Crystal	Space group	Functional	Remark	Formation energy [eV atom⁻¹]
orthorhombic Sr₂CuAgF₈	Fmmm	DFT (r2SCAN)	-	-2.9
monoclinic LaScGe₂O₇	C2	optB88-vdW	doubtful: it includes the strain energy of another functional's geometry	-2.7